At the r2SCAN+rVV10 level, ZrPt$_2$S$_3$Se$_3$ (space group P3m1, no. 156) shows a theoretical smallest direct gap of 1.069 eV. According to PBEsol, Au5Cu (space group Pmmm) has an electron-phonon coupling constant λ of 0.179 and an electrons' mean free path at 300 K of 32.19 nm. At the r2SCAN level, orthorhombic tungsten diphosphide ((100) in-plane biaxial strain of -1%) shows a longest distance from P to its first shell of neighbours of 2.145 Å and a strain normal to the (100) plane of 0.672 %. According to HISS, LaAlSi$_2$ (space group P-3m1, no. 164) has a theoretical band gap of 0.00 eV. According to PBEsol, TiNbGeC (space group P-6m2, no. 187) has a bulk modulus of 188 GPa. At the r2SCAN level, Ba$_3$Zr$_2$PbO$_9$ (space group P-3m1, no. 164) ((0001) in-plane biaxial strain of -2.25%) shows a lattice constant a of 5.845 Å, a lattice constant c of 7.456 Å, a density of 7.117 g/cm³, a mean distance to the nearest neighbour of 2.247 Å, a shortest distance from O to its first shell of neighbours of 2.070 Å and a longest distance from O to its first shell of neighbours of 2.136 Å. At the HSE06 level, CsSnFBr$_2$ (space group P2$_1$/m, no. 11) (at 1.5 GPa) shows a longest distance from Br to its first shell of neighbours of 2.974 Å and a change in volume of -9.443 %. At the PBEsol level, ordered In$_{0.2}$Al$_{0.8}$As$_{0.2}$Sb$_{0.8}$ (space group R3m, no. 160) (uniaxial strain ε = +0.75% along [11-20]) (remark: without LO-TO splitting) shows a highest zone-center phonon of 347 cm-1. At the HSE06 level, PdAuZn (space group Cm, no. 8) ((001) in-plane biaxial strain of -2.25%) shows a volume of 15.2 Å³/atom. At the PBEsol level, CdAlPSe (space group R3m) shows a formation energy of -0.52 eV/atom. According to OFR2, NbAuIn2 (space group P4/mmm) has a formation energy of -0.12 eV/atom. According to PET-OMat-S (machine-learned potential), TaFePtPd (space group I-4m2, no. 119) has a formation energy of -0.37 eV/atom. According to PBEsol, chalcopyrite BeSiAs$_2$ (remark: without LO-TO splitting) has a highest zone-center phonon of 558 cm-1. According to r2SCAN, SrZrNi$_2$ (space group P4/mmm, no. 123) has a formation energy of -0.14 eV/atom. According to PBEsol, LiPd$_2$Sn (space group Fm-3m, no. 225) (at the lattice parameters of ZrPd$_2$Sn) has a lowest optical phonon at the zone centre (negative if imaginary) of 68.69 cm⁻¹. According to OFR2, Pt$_4$Hg (space group R-3m, no. 166) has a density of states within about 0.2 eV of the Fermi level of 1.320 states/eV per atom. At the LDA level, H$_2$As$_2$ZrO$_6$ (space group P-3m1, no. 164) shows a formation energy of -1.74 eV/atom. According to HSE06+D3(BJ), ordered BiSbSTe$_{0.5}$Se$_{1.5}$ (space group Cm, no. 8) has a theoretical band gap of 0.17 eV. According to PBEsol, ordered PbGe$_{0.5}$Si$_{3.5}$ (space group Imm2, no. 44) (remark: without LO-TO splitting) has a highest zone-center phonon of 455 cm-1. According to AM05, YNiSi (space group P-6m2, no. 187) (at the lattice parameters of YAuSi) has a magnetic moment of 0.00 μB/atom. At the PET-MAD-S 1.6 (machine-learned potential) level, ordered CaAuAs$_{0.5}$Sb$_{0.5}$ (space group P3m1, no. 156) shows a volume of 24.0 Å³/atom. At the LDA level, Ti$_3$S$_4$Te$_2$ (space group P-3m1, no. 164) shows a density of states within about 0.2 eV of the Fermi level of 0.418 states/eV per atom. According to LDA, Cu$_2$CdGeS$_2$Se$_2$ (space group Fmm2, no. 42) ((001) in-plane biaxial strain of -1.2%) has an energy relative to the unstrained cell of 1.642 meV/atom and a mean in-plane stress, positive in tension of -1.063 GPa. At the PET-OMat-S (machine-learned potential) level, LuNi$_2$Si$_2$ (space group I4/mmm, no. 139) (uniaxial ε_[100] = +2%, ε$_⊥$ = 0) (remark: without LO-TO splitting) shows a highest zone-center phonon of 424 cm-1.